Computed values

compound & space group & system & theory & result \\
\hline
Cd$_2$SSe & P3m1, #156 & +1.5% strain along the [0001] axis, no transverse cell relaxation & PET-OMAD-S (machine-learned potential) & lowest q = 0 optical phonon frequency ν$_{opt}$ (minus sign if imaginary) 38.51 1/cm \\
Cd$_4$Hg$_2$S$_3$Se$_3$ & P3m1, #156 & - & PBEsol0 & calculated minimum direct band gap 1.459 eV \\
SrAl$_2$HfO$_6$ & R32, #155 & - & r2SCAN meta-GGA & electron band mass 0.72 m_e \\
Ta5V5N12 & P321 & - & MACE-MPA-0 (machine-learned potential) & V/N 10.3 Å³/atom \\